First-principles data

Al4 As2 P1 Sb1 [I-42m] by r2SCAN → electron effective mass 0.26 electron masses